{"compound": "clean (110) facet of W", "system": "reaction Hf(OiPr)4 → C12H27HfO4* + H* (by C-H scission; Hf(OiPr)4 = tetraisopropoxohafnium) at a full inhibitor layer of aniline (bound by aniline → C6H6N* + ½ H2; 2.0 per nm²), 1.48 nm² cell", "method": "r2SCAN+rVV10", "remark": "not checked against measurements", "transition-state energy relative to the separated reactants [eV]": -0.63, "ΔE‡ (from the adsorbed state) [eV]": 1.45, "E_TS(inhibited) − E_TS(uninhibited), each at its best site [eV]": 2.72}
{"compound": "monoclinic HfO2", "space_group": "P21/c", "system": "F on O's site next to Si on Hf's site, charge +1, on the O site with 3 Hf at 2.04 to 2.14 Å, atom: Hf with 6 O at 2.03 to 2.22 Å and 1 F at 2.12 Å, 2.1 Å from the defect", "method": "r2SCAN ΔSCF", "remark": "such values missed their lab check, which had only other elements; the frozen core may make Hf's shifts 10 to 20% too large", "Hf 4f core-level shift (CLS) referenced to the ideal bulk crystal [eV]": 0.41, "initial-state term of ΔE_B(Hf 4f) (defective minus perfect crystal) [eV]": 0.37, "final-state relaxation contribution to the Hf 4f BE shift from the perfect-lattice value [eV]": 0.04}